Computed values

- post-reactive complex for MoO2F2 + AlH3 → MoH(O)2F + AlH2F (ligand exchange, gas phase), singlet: ωB97X-D3(BJ) Al-F distance (bond that the reaction forms) 1.65 Å, Al-F Mayer bond order (bond that the reaction forms) 1.09